DFT results

formula  space group  system  method  remark  result
MnFeP4O12  C2/c  -  r2SCAN+U  -  Mn root mean square displacement (1D RMSD) at 298 K 0.093 angstrom; Fe root mean square displacement (1D RMSD) at 298 K 0.086 angstrom; P root mean square displacement (1D RMSD) at 298 K 0.084 angstrom; O root mean square displacement (1D RMSD) at 298 K 0.120 angstrom
Al2SiO4F2  Pnma  at 600 kelvin  r2SCAN  -  median mean free path of heat carriers 30 nm; median group velocity of heat-carrying phonons 5.0 km s⁻¹; median phonon scattering time for heat-carrying modes 5.7 ps
MgBeSn2As4  I-4  holes  r2SCAN with spin–orbit coupling  The undoped crystal's own electrons and holes change the coefficient by 10 μV/K or more up to 10¹⁸ per cm³ at 900 K, and the second set's often at heavier doping and lower temperature too. Those values hang on the gap, and on giving electrons and holes the same relaxation time. r2SCAN usually makes a gap too narrow. HSE06 gives these bands a gap of 1.20 eV  thermopower at 600 K for a doping level of 1e+18 cm⁻³ 569 μV/K; thermopower at 600 K for a doping level of 1e+19 cm⁻³ 374 μV/K; thermopower at 600 K for a doping level of 1e+20 cm⁻³ 198 μV/K; thermopower at 600 K for a doping level of 1e+21 cm⁻³ 83 μV/K
CsV3O6(SeO3)2  P6_3  -  r2SCAN  without LO-TO splitting  top zone-centre optical mode 973 cm-1
CuAu-ordered In0.5Ga0.5P  -  -  r2SCAN  signs depend on the cell's orientation  r51^el 2.46 pm/V; r13^el 2.48 pm/V
InRhF6  R-3  -  r2SCAN  -  Froehlich coupling parameter of the electron polaron 4.04; polaronic binding energy of a conduction electron 220 meV; polaron-renormalized electron effective mass 6.2 m₀; Fröhlich polaron coupling constant for holes 7.45; ⟨ħω_LO⟩ 51 meV
Ba3CeZrS6  R-3c  at 300 kelvin  r2SCAN+rVV10  -  lattice thermal conductivity 2.0 W m-1 K-1; kL (no isotope scattering) 2.0 W m-1 K-1; phonon thermal conductivity for a grain size of 100 nm 1.4 W m-1 K-1; lattice thermal diffusivity 1.4 mm²/s; CV/V 1.44 MJ/(m³ K); heat-capacity-weighted phonon–phonon linewidth in per cent of frequency 1.9
bismuth copper oxytelluride  P4/nmm  -  HSE06 with spin–orbit coupling  -  thermoelectric power of the undoped crystal at 300 K -62 μV/K; thermoelectric power of the undoped crystal at 600 K -52 μV/K; thermoelectric power of the undoped crystal at 900 K -44 μV/K